Computed values

FeAlO3 (space group No. 155) (external pressure of 2 GPa) was studied in DFT-PBEsol, where its highest spin moment of any atom equals 3.357 μ_B.